{"compound": "monolayer CuInP2S6 in the CuInP2S6-type structure", "system": "biaxial strain ε = -4%, optimized from a polar starting geometry, P↑", "method": "LDA", "remark": "the same calculation in r2SCAN+rVV10 missed its lab check", "height of the mobile cation above the layer's middle [Å]": 1.382}